An N atom (in C6H14N; bonded to 2 C, and to 2 W of the surface) of the adsorbed product of the step SiH3(NiPr2) → SiH3* + NiPr2* on half-monolayer (2×1) phase of O in triply coordinated sites on W(110) (coverage 0.88 per nm²) was studied in r2SCAN ΔSCF on r2SCAN+rVV10 geometries (remark: not checked against measurements; the product may have lower forms), where its ΔBE(N 1s) vs. N bonded to 2 C and Si in SiH₃(NiPr₂)(g) (adsorbate-free surface work function added) equals -0.65 eV, its initial-state part of the N 1s shift (relative to N bonded to 2 C and Si in gaseous SiH3(NiPr2), after adding the adsorbate-free surface's work function) equals 2.25 eV and its final-state (screening) part of the N 1s shift (relative to N bonded to 2 C and Si in gaseous SiH3(NiPr2), after adding the adsorbate-free surface's work function) equals -2.90 eV.

zb-GaN:Mg,Mo with Mg on 12.5% and Mo on 4.17% of cation sites (stress-free, one quasi-random Ga40Mg6Mo2N48 cell) was studied in LDA (remark: not checked against measurements), where its ΔE vs. wurtzite (B4) equals 14.6 meV per formula unit.